DFT results

r²SCAN gives Zn2BeNi3 (space group P4/mmm) a resistivity at 300 K of a square wire 8 nm wide in r2SCAN, with any correction for spin-orbit coupling of 18.4 μΩ cm, a Drude lifetime of the electrons at 300 K in r2SCAN, with any correction for spin-orbit coupling of 28.0 fs, a phonon-limited resistivity at 77 K by Ziman's formula of 0.65 μΩ cm, a plasma energy in r2SCAN, with any correction for spin-orbit coupling of 5.85 eV, a rise of the phonon-limited resistivity with temperature at 300 K in r2SCAN, with any correction for spin-orbit coupling of 0.385 % per K and a ratio of the highest to the lowest resistivity by direction in r2SCAN, with any correction for spin-orbit coupling of 1.30.